At the r2SCAN+rVV10 level, the neutral In vacancy (V_In) (site 5 of 5) in NiAg8In5 in Pm, no. 6 (cell size N_atoms = 28) shows a density of states within about 0.4 eV of the Fermi energy of 0.342 states/eV per atom.
At the DFT-PBEsol level, CoNiCuAl3 in P4mm, no. 99 shows an enthalpy of formation of -0.5 eV atom⁻¹.